crystal  case  method  remark  result
hydroxylated m-HfO2(-111) slab with 2.3 singly coordinated and 2.3 bridge-bonded OH groups per nm² of surface  Hf atom (bonded to 4 N, and to O of the surface) of intact adsorbed Hf(NEt2)4, θ = 0.57 nm⁻²  r2SCAN+rVV10  at best metastable, as a reacted form is lower  min. Hf-N bond distance 2.07 angstrom; maximum Hf–N bond length 2.12 angstrom; hafnium–oxygen bond distance to the surface 2.30 angstrom; vertical position with respect to the top non-H surface atom prior to adsorption 2.4 angstrom
AlN(0001), with three F for every four top Al atoms  Hf atom (bonded to 4 N, and to 2 F of the surface) of intact adsorbed Hf(NMe2)4, coverage 1.00 per nm²  r2SCAN+rVV10  the slab has an unscreened polarization field; partly dissociated, with a bond stretched by over 18%; a bond of the surface opens  min. Hf-N bond distance 2.03 angstrom; maximum Hf–N bond length 2.41 angstrom; closest Hf–F contact distance to the surface 2.15 angstrom; longest adsorbate–surface Hf–F bond 2.16 angstrom; vertical position with respect to the top non-H surface atom prior to adsorption 1.2 angstrom